{"formula": "LiMgGa4", "sg": "P-6m2", "xc": "PET-OMAD, Reuss's bound at 300 K (on a structure that the potential relaxed and DFT didn't)", "Reuss bulk modulus at 300 K by a learned potential [GPa]": 42}
{"formula": "ScRh₂Sn", "sg": "Fm3̄m, No. 225", "xc": "r2SCAN meta-GGA", "density [g/cm³]": 9.33, "energy above competing phases [meV/atom]": 20, "cohesive energy [eV/atom]": 5.46, "states at Fermi level [per eV per atom]": 0.49}
{"formula": "LaPd₇B₂", "sg": "P6̄m2, No. 187", "xc": "DFT (PBEsol)", "volume [Å³ per atom]": 17.9}
{"formula": "α-CrO(OH)", "sg": "R3m, No. 160", "xc": "r2SCAN+rVV10", "density-of-states mass of the electrons [mₑ]": 3.65, "electron mass in the lightest direction [mₑ]": 2.17, "electron mass in the heaviest direction [mₑ]": 2.75, "electrons' distance to the next band at their edge [eV]": 0.08, "density-of-states mass of the holes [mₑ]": 4.20, "hole mass in the lightest direction [mₑ]": 2.55}